amorphous Al2O3 with 7.2 OH/nm², reaction OH* + FC6H4NH2 → C6H5FN* + H2O, 1.11 nm² cell, gas at 10 Pa by transition-state theory on optB88-vdW//r²SCAN+rVV10 (remark: not checked against measurements; one patch of a glass that a learned potential made; the slab has a lower form) => Arrhenius desorption energy E_des of the gaseous product, T = 250 °C 0.38 eV, log10(k_des/s⁻¹) of the gaseous product at 250 °C 11.9
amorphous HfO2 with 6.7 OH/nm², reaction O-H* + WCl5 → O-WCl4* + HCl, 1.19 nm² cell, gas at 10 Pa by transition-state theory on ωB97M-V//r²SCAN+rVV10 (remark: not checked against measurements; one patch of a glass that a learned potential made; other bonds change too; with estimated vibrations) => Arrhenius desorption energy E_des of the gaseous product, T = 250 °C 0.41 eV, log10(k_des/s⁻¹) of the gaseous product at 250 °C 12.9
amorphous SiO2 with 4.1 OH/nm², reaction Mo(CO)6 → Mo(CO)5* + CO at a full inhibitor layer of 1,3-dimethylimidazol-2-ylidene (bound by IMe + H* → C5H9N2*; 0.7 per nm²), 1.45 nm² cell, gas at 10 Pa by transition-state theory on ωB97M-V//r²SCAN+rVV10 (remark: not checked against measurements; one patch of a glass that a learned potential made; the slab has a lower form; with estimated vibrations) => Arrhenius desorption energy E_des of the gaseous product, T = 250 °C 0.12 eV, log10(k_des/s⁻¹) of the gaseous product at 250 °C 12.4
a-Si3N4 with 4.3 NH2/nm² and 4.3 NH/nm², reaction N-H* + Ru(EtCp)2 → N-Ru(EtCp)* + EtCpH (Ru(EtCp)2 = bis(ethylcyclopentadienyl)ruthenium) at a full inhibitor layer of butylamine (bound by BuNH2 → C4H11N*; 1.7 per nm²), 1.16 nm² cell, gas at 10 Pa by transition-state theory on ωB97M-V//r²SCAN+rVV10 (remark: not checked against measurements; its edge-sharing tetrahedra may be unusually reactive; one patch of a glass that a learned potential made; the slab has a lower form; with estimated vibrations) => Arrhenius desorption energy E_des of the gaseous product, T = 250 °C 0.60 eV, log10(k_des/s⁻¹) of the gaseous product at 250 °C 12.6